Compound, Case, Functional, Remark, Result
low-cristobalite SiO2(101) with 4.9 F per nm², "ligand transfer F* + CH3OH → OCH3* + HF, which hands OCH3 to a top Si atom (originally bonded to 3 O and 1 F), 1.63 nm² surface cell", transition-state theory on RPBE//r2SCAN+rVV10, r2SCAN+rVV10 missed its lab check on barriers, "base-10 logarithm of the forward rate per unoccupied site in s⁻¹, from the gas at 1 Torr, 150 °C -15.9; base-10 logarithm of the forward rate per unoccupied site in s⁻¹, from the gas at 1 Torr, 250 °C -12.6; base-10 logarithm of the forward rate per unoccupied site in s⁻¹, from the gas at 1 Torr, 350 °C -10.4"
H-Ge(111) surface with each top Ge atom singly terminated, "etch step (*Ge)SiH2F + HF(g) → *GeH + SiH2F2(g) (HF breaking the last Si-Ge back bond), 1.25 nm² surface cell", transition-state theory on RPBE//r2SCAN+rVV10, r2SCAN+rVV10 missed its lab check on barriers, log10 of the forward rate per vacant site (s⁻¹) from the gas at a reactant partial pressure of 1 Torr and 25 °C -19.5; log10 of the forward rate per vacant site (s⁻¹) from the gas at a reactant partial pressure of 1 Torr and 250 °C -10.1; log10 of the forward rate per vacant site (s⁻¹) from the gas at a reactant partial pressure of 1 Torr and 600 °C -5.0